First-principles data

Ga on top of GaAs(001) | DFT (r2SCAN) | interfacial energy per unit area (γ<sub>int</sub>): 0.786 J m⁻²
Sn on top of InAlAs<sub>2</sub>(001) | DFT (r2SCAN) | interfacial energy per unit area (γ<sub>int</sub>): 0.448 J m⁻²
PtSi on Si(001), with segregated Sc | DFT (r2SCAN) | interfacial energy per unit area (γ<sub>int</sub>): 0.291 J m⁻²
Mo on AlP(110) | DFT (r2SCAN) | interfacial energy per unit area (γ<sub>int</sub>): 1.41 J m⁻²